compound & symmetry & system & functional & remark & result \\
\hline
Ba2ScPd4Sb3 & C222, No. 21 & La atom occupying a Ba lattice site, 1 in 6 & DFT (r2SCAN) & - & cell parameter a 6.533 angstrom; lattice parameter b 6.545 angstrom; unit cell dimension c 11.20 angstrom; average distance from the dopant site to its 16 nearest neighbors 3.551 angstrom; relative change in mean atomic volume -1.060 % \\
LaScNi2Sn2 (10-10) & P-3m1, No. 164 & 7.6 Å film & DFT (r2SCAN) & - & E_surf 1.62 J/m² \\
Mo12IrNiAl2 & Pmm2, No. 25 & neutral vacant Al site (site 1 of 2), 32-atom cell & BEEF-vdW & doubtful: the average over energy may be far from the value at the Fermi level itself, and can even change the other way & density of electronic states g(E) within roughly 0.4 eV on either side of the Fermi level 0.896 states/eV per atom \\
YbOBr & P4/nmm, No. 129 & ultrathin sheet, 2 layers & r²SCAN+D4 & - & cleavage energy 0.22 J/m² \\
Cu3SbSe4 & I-42m, No. 121 & Li atom occupying a Cu lattice site (site 1 of 2), 1 in 12 & DFT-PBEsol & - & density of electronic states g(E) within roughly 0.4 eV on either side of the Fermi level 0.373 states/eV per atom \\
BaTiO3 & C222_1, No. 20 & Rb atom occupying a Ba lattice site (site 2 of 2), 1 in 6 & hybrid DFT (HSE06) & - & calculated energy separation between the highest filled and lowest empty states 1.923 eV; total spin moment ms of the cell 1 Bohr magnetons; largest atomic spin magnetic moment 0.492 Bohr magnetons \\
Ti5WRu6 & - & thin film exposing the (001) face, about 13 Å thick ({110} on the underlying cubic axes), with Ir for the outermost Ru & DFT (r2SCAN) & - & density of electronic states g(E) within roughly 0.2 eV on either side of the Fermi level 0.375 states/eV per atom \\
Ti3GaC & Cmmm, No. 65 & neutral Ti-on-Ga antisite defect, 30-atom cell, from the pure elements & MACE-MPA-0 (machine-learned potential) & - & energy of formation 1.03 eV \\
MgHN & Ama2 & (110) surface, 3.5 Å film & DFT-PBEsol & - & calculated Eg (direct) 1.952 eV \\
Sc3Rh & Pnma, No. 62 & - & SG4 & - & density of electronic states g(E) within roughly 0.4 eV on either side of the Fermi level 1.051 states/eV per atom \\
SrAgCu & I-4m2 & Pd substituting for Cu, 1 in 10 & DFT (r2SCAN) & - & density of electronic states g(E) within roughly 0.4 eV on either side of the Fermi level 0.381 states/eV per atom \\
TaIr7 & Fm-3m & neutral Ta vacancy, 32-atom cell, Ir-rich & DFT-PBEsol & doubtful & energy of formation 1.12 eV \\
SrAuSi & P3m1 & neutral Si vacancy, 54-atom cell & vdW-DF3-opt1 & - & density of electronic states g(E) within roughly 0.4 eV on either side of the Fermi level 0.542 states/eV per atom \\
Pd6Ge2As & P-62m & (10-10) surface, 11.9 Å film & HSE03 & doubtful: it includes the strain energy of another functional's geometry & E_surf 1.32 J/m² \\
Hf2ZrC3 & P-3m1, No. 164 & neutral vacant Zr site, 36-atom cell & mBEEF & - & density of electronic states g(E) within roughly 0.4 eV on either side of the Fermi level 0.282 states/eV per atom \\
CaBi2O4 & C2/m & - & DFT-PBEsol & - & calculated Eg (direct) 2.030 eV \\
IrB3 & P63/mmc & neutral B vacancy (4-fold site), 32-atom cell & DFT-PBEsol & - & density of electronic states g(E) within roughly 0.4 eV on either side of the Fermi level 0.440 states/eV per atom \\
Pd5PtGe8 & P2/m, No. 10 & - & MACE-MPA-0 (machine-learned potential) & - & mean atomic volume 17.9 Å³ per atom \\
Heusler Co2MnGa & - & Ru atom occupying a Mn lattice site, 1 in 8 & MACE-MPA-0 (machine-learned potential) & - & energy of substitution 1.36 eV \\
Ca2TeF2 & Fmmm & - & DFT-PBEsol & doubtful: it relaxed to a cell whose proportions differ from the given one's by over 8% & mean atomic volume 19.1 Å³ per atom \\
Cd2SnS4 & I-4, No. 82 & - & hybrid DFT (HSE06) & - & calculated energy band gap 2.49 eV \\
WMo4Rh5 & P4/mmm & - & DFT-PBEsol & - & B0 302 GPa \\
ordered CdSe0.5Te0.5 & Cm, No. 8 & As atom occupying a Te lattice site (site 3 of 4), 25% As & DFT (r2SCAN) & - & cell parameter a 30.43 angstrom; lattice parameter b 4.395 angstrom; unit cell dimension c 7.663 angstrom; average distance from the dopant site to its 4 nearest neighbors 2.618 angstrom; relative change in mean atomic volume -3.057 % \\
Y3Ru2In & P4/mmm & - & DFT-PBEsol & - & formation energy -0.39 eV per atom \\